With PBE+D3(BJ), we obtain for NiNb2S5 [Cmcm] an enthalpy of formation of -1.01 eV atom⁻¹.
Calculations on the (110) surface of niobium metal [Im-3m] (14.0 Å thin film) with DFT-PBE yield a DOS near EF (about ±0.2 eV) of 1.432 states/eV per atom.
With DFT-PBEsol, we obtain for a thin (11-20)-oriented layer of C2NbSi (around 8 angstroms thick, outermost niobium swapped out for titanium) a mean nearest-neighbor separation of 1.897 angstrom, a thickness between the outermost atoms of 6.417 angstrom and a distance from a substituted site to the nearest host atom in the film of 1.950 angstrom.
With DFT-PBEsol, we obtain for a neutral vacancy on the Sc sublattice (V_Sc) (site 1 of 2) in Al2N5Sc2Y [R3m] (calculated in a cell of 40 atoms) a mean outward displacement of first-shell atoms from the defect site of 0.125 angstrom and a displacement d_max of the most displaced host atom of 0.131 angstrom.
Calculations on AlGaN6Sr6 [P-6] with DFT-r2SCAN yield a Hill shear modulus of 39.48 GPa, a Young's modulus (Voigt–Reuss–Hill average) of 98.59 GPa, a maximum phonon frequency at Γ (simulation cell) of 691.4 cm-1, a VRH Poisson's ratio of 0.249, a longitudinal sound velocity vl (polycrystalline) of 5.197 km s⁻¹ and a speed of sound (shear waves, polycrystal) of 3.006 km s⁻¹.
With DFT-PBEsol, we obtain for HfO6Pb2Zr [P4/mmm] (remark: doubtful) a me* of 0.26 m₀.
Calculations on the (11-20) surface of PtTe [R-3m] (5.9 Å thin film) with PET-MAD-S 1.6 (machine-learned potential) yield a γ_surf of 1.00 J/m^2.
With DFT-PBEsol, we obtain for As2Ga5P2Sb [Cm] a unit-cell edge length a of 6.934 angstrom, a cell parameter along the b axis of 4.003 angstrom and a lattice parameter c of 16.54 angstrom.
With DFT-PBEsol, we obtain for substitutional C on the N site (C_N) (site 2 of 3) in N6NbTi5 [P-3m1] (16.7% C substitution) a DOS near EF (about ±0.4 eV) of 0.381 states/eV per atom.
Calculations on the (11-20) surface of AlN2W [P3m1] (4.5 Å thin film) with SevenNet-0 (machine-learned potential) yield a γ_surf of 1.14 J/m^2.
With DFT-PBE, we obtain for a thin (100)-oriented layer of MnO4V (approximately 10 Å in thickness, {110}-oriented in the parent tetragonal frame, selenium in place of the outermost oxygen) a mean nearest-neighbor separation of 1.942 angstrom, a thickness between the outermost atoms of 10.60 angstrom and a distance from a substituted site to the nearest host atom in the film of 2.472 angstrom.
With DFT-PBE, we obtain for substitutional Si on the Al site (Si_Al) in MoSi2-type AlCr2 (11.1% Si substitution) a DOS near EF (about ±0.4 eV) of 0.752 states/eV per atom.